HSE06 on r²SCAN geometries run on glassy In2O3, In atom (bonded to 5 O; to 6 O without the defect; 2.48 Å from the defect) at an O vacancy (charge 0; the missing O was bonded to 4 In; nearest metals In at 1.6 Å, In at 1.8 Å, In at 2.4 Å, In at 2.5 Å and In at 3.7 Å) (remark: such values missed their lab check, which had only other elements; a learned potential made the glass) finished: indium-115 quadrupolar coupling C_Q = -292 MHz
rev-vdW-DF2 run on H atom transfer from adsorbed AlHI2 to the Al-terminated Al3Ti(110) surface, leaving AlI2* (remark: this method puts whole depositions too far uphill) finished: reaction energy for separately adsorbed reactants and products = 0.01 eV
transition-state theory on ωB97M-V//r²SCAN+rVV10 run on amorphous SiO2 with 4.1 OH per nm², reaction hexyne → C6H10(HO)* (in which the surface's Si-O bond parts, with what it took from the surface in brackets; hexyne = 3-hexyne), 1.45 nm² cell, gas at 10 Pa (remark: r2SCAN+rVV10 missed its lab check on sticking probabilities; one patch of a glass that a learned potential made; the slab has a lower form; with estimated vibrations) finished: log10 of the rate constant from the adsorbed state in s⁻¹ at 250 °C = -8.6
scalar-relativistic r²SCAN run on single gas-phase pair of neutral N and Te atoms, classical trajectories on the repulsive branch of the lowest potential curve found, at the stated c.m. energy (remark: not checked against measurements) finished: σ_MT(E = 100 eV) = 3.10 Å², σ_MT(E = 300 eV) = 1.78 Å², σ_MT(E = 1000 eV) = 0.857 Å², σ_MT(E = 3000 eV) = 0.380 Å²
r²SCAN+rVV10 run on polar orthorhombic (Pca21) HfO2 with Si on 6.25% of the cation sites, (111) film at -2% biaxial strain, one quasi-random Hf30Si2O64 cell, single domain, axis 1 the long one and 3 along the polarization as counted from fluorite (remark: not checked against measurements) finished: C11 = 361 GPa, C22 = 411 GPa, C33 = 405 GPa, C23 = 148 GPa, C13 = 116 GPa, C12 = 153 GPa
ωB97X-D3(BJ) run on gas-phase silylation reaction TiF4 + SiHCl3 → Ti(SiCl3)F3 + HF finished: activation entropy ΔS‡ at 298 K and 1 bar for the singlet pathway from isolated reactants = -149.4 J/(mol K), zero-point vibrational energy contribution to the enthalpy of activation from separated reactants along the singlet path = -4.4 kJ mol⁻¹
HSE06 (relaxed in HSE06) run on self-trapped holes (a peroxide at charge +2) in amorphous In-Ga-Zn oxide (In:Ga:Zn = 5:1:6), mean over sites at the top of the valence band (remark: a learned potential made the glass; not checked against measurements, and a related check on crystals missed) finished: (2+/0) thermodynamic transition level below the conduction band edge = 1.43 eV, (2+/1+) thermodynamic transition level below the conduction band edge = 0.99 eV, (1+/0) thermodynamic transition level below the conduction band edge = 1.86 eV, (2+/0) thermodynamic transition level above the valence band edge = 0.79 eV, (2+/1+) thermodynamic transition level above the valence band edge = 1.23 eV, (1+/0) thermodynamic transition level above the valence band edge = 0.35 eV
CCSD(T)//PBE0-D3(BJ) run on the gas-phase reaction Y(OH)3 → Y(OH)2 + OH (remark: not checked against measurements) finished: BDE_298 = 516.8 kJ mol⁻¹
rev-vdW-DF2//r²SCAN+rVV10 run on mono-F-terminated Si(100)-(2×1) (one F bonded to each dimer atom), etch step (*Si)GeF3 + F(g) → *Si• + GeF4(g) (F• breaking the last Ge-Si back bond, from the Ge side; once the site has reacted with 2 F2; Ge in place of the reacting Si atom), 1.18 nm^2 surface supercell (remark: r2SCAN+rVV10 missed its lab check on barriers; its electronic state is in doubt; no saddle was found; semilocal DFT tends to lower or remove radicals' barriers) finished: maximum energy climb along the path through desorption, from any state to a later one = 0.42 eV
transition-state theory with Eckart tunneling on PW6B95-D3(BJ)//ωB97X-D3(BJ) run on gas-phase silylation reaction SiHCl3 + SiH2Cl2 → SiHCl2SiHCl2 + HCl (remark: not checked against measurements) finished: log10 of the high-pressure-limit rate constant (cm³ molecule⁻¹ s⁻¹) at 100 °C = -49.1, log10 of the high-pressure-limit rate constant (cm³ molecule⁻¹ s⁻¹) at 200 °C = -41.8, log10 of the high-pressure-limit rate constant (cm³ molecule⁻¹ s⁻¹) at 300 °C = -36.9, log10 of the high-pressure-limit rate constant (cm³ molecule⁻¹ s⁻¹) at 400 °C = -33.5
rev-vdW-DF2 run on reaction Ni(CH3CH(CH2)CH3)Cl* → Ni(CH3C(CH2)CH3)Cl* + H* on Al/Ni-terminated NiAl(110) (remark: this method missed its lab check; the barrier may be too low, as DFT didn't follow the whole path) finished: energy barrier for the surface reaction from the adsorbed initial state = 0.43 eV
ωB97M-V//ωB97X-D3(BJ) run on gas-phase dissociation dmbd → CH3C(CH2)C(CH2)2 + H, parent molecule: 2,3-dimethyl-1,3-butadiene (remark: not checked against measurements) finished: dissociation energy at 0 K = 3.83 eV
r²SCAN+rVV10 run on a free-standing (112) film of 16 cation layers cut from tetragonal (P42/nmc) Hf0.5Zr0.5O2, indexed on a 3.6 × 3.6 × 5.2 Å cell, Hf and Zr in alternate planes, bare (remark: this method missed its lab check; it may have no barrier to the lower form; only metastable) finished: deviation of the cation interplanar spacing d_1,2 from its bulk value (planes indexed from the surface, averaged over the two film surfaces) = -17.4 %, deviation of the cation interplanar spacing d_2,3 from its bulk value (planes indexed from the surface, averaged over the two film surfaces) = 13.1 %, deviation of the cation interplanar spacing d_3,4 from its bulk value (planes indexed from the surface, averaged over the two film surfaces) = -2.7 %, deviation of the cation interplanar spacing d_4,5 from its bulk value (planes indexed from the surface, averaged over the two film surfaces) = 1.2 %, deviation of the cation interplanar spacing d_5,6 from its bulk value (planes indexed from the surface, averaged over the two film surfaces) = 0.0 %, deviation of the cation interplanar spacing d_6,7 from its bulk value (planes indexed from the surface, averaged over the two film surfaces) = -0.1 %
ωB97M-V//ωB97X-D3(BJ) run on gas-phase dissociation Zr(NHMe)4 → Zr(NHMe)3 + NHMe (remark: not checked against measurements) finished: dissociation energy at 0 K = 3.94 eV
DFT-LDA run on 3-layer stack of WSi2N4 in AbBcBbA CaAbAaC AcCbCcA stacking, site order: bottom to top, uppercase = anion (remark: not checked against measurements) finished: valence-band maximum (VBM) vs. vacuum above the slab = -5.282 eV, conduction band minimum relative to the top vacuum level = -3.418 eV
transition-state theory on rev-vdW-DF2//r²SCAN+rVV10 (no better than guessing on published processes) run on bare Ru(0001) versus amorphous Si3N4 with 4.3 NH2 and 4.3 NH per nm², initial uptake of bis(ethylcyclopentadienyl)ruthenium after the inhibitor diethyl disulfide (100 Pa; a full layer wherever it stays), precursor at 10 Pa (remark: this method missed its lab check on sticking probabilities; first steps on ideal surfaces, not a film's selectivity; one patch of a glass that a learned potential made; the slab has a lower form; this approach missed its lab check on selectivity; uptake on Ru(0001) is rough; uptake on Si3N4 is rough) finished: log10 of the ratio of the uptake rate on Ru(0001) to that on Si3N4 at 150 °C = 16.1, log10 of the ratio of the uptake rate on Ru(0001) to that on Si3N4 at 250 °C = 13.0, log10 of the ratio of the uptake rate on Ru(0001) to that on Si3N4 at 350 °C = 10.9